Simulation summary

1. Rb3Ba2NpO6 [C2/m]: r²SCAN magnitude of the spin contribution to the neptunium magnetic moment in the presence of SOC 1.70 Bohr magnetons, total spin mag. moment incl. SO coupling 1.87 μB per formula unit
2. BaCuNpS₄ [P2₁/m]: r²SCAN magnitude of the spin contribution to the neptunium magnetic moment in the presence of SOC 2.93 Bohr magnetons, total spin mag. moment incl. SO coupling 3.11 μB per formula unit
3. BaAcMnO₄ [I4mm]: r²SCAN+U magnitude of the spin contribution to the manganese magnetic moment in the presence of SOC 3.53 Bohr magnetons, total spin mag. moment incl. SO coupling 4.00 μB per formula unit
4. KEuHgSb [F-43m]: r²SCAN+rVV10 magnitude of the spin contribution to the europium magnetic moment in the presence of SOC 6.89 Bohr magnetons, total spin mag. moment incl. SO coupling 6.97 μB per formula unit
5. VInSn₄ [P4/mcc]: r²SCAN magnitude of the spin contribution to the vanadium magnetic moment in the presence of SOC 1.81 Bohr magnetons
6. Cs2PuO3 [Cmc21]: r²SCAN+U magnitude of the spin contribution to the plutonium magnetic moment in the presence of SOC 3.10 Bohr magnetons
7. MnAu₅Al [P4/mmm]: r²SCAN magnitude of the spin contribution to the manganese magnetic moment in the presence of SOC 4.41 Bohr magnetons
8. CrRh₃Ir₂ [P2₁/m]: r²SCAN magnitude of the spin contribution to the chromium magnetic moment in the presence of SOC 2.43 Bohr magnetons, magnitude of the spin contribution to the iridium magnetic moment in the presence of SOC 0.33 Bohr magnetons, total spin mag. moment incl. SO coupling 1.14 μB per formula unit
9. V₂PdPt₉ [P4/mmm]: r²SCAN magnitude of the spin contribution to the vanadium magnetic moment in the presence of SOC 1.37 Bohr magnetons
10. Ta2NbMoTe8 [Imm2]: r²SCAN+rVV10 magnitude of the spin contribution to the niobium magnetic moment in the presence of SOC 0.26 Bohr magnetons, magnitude of the spin contribution to the molybdenum magnetic moment in the presence of SOC 0.37 Bohr magnetons
11. CoMnTe₆ [R-3]: r²SCAN magnitude of the spin contribution to the manganese magnetic moment in the presence of SOC 4.12 Bohr magnetons
12. RbZnPuF₆ [Imma]: r²SCAN magnitude of the spin contribution to the plutonium magnetic moment in the presence of SOC 4.27 Bohr magnetons, total spin mag. moment incl. SO coupling 4.86 μB per formula unit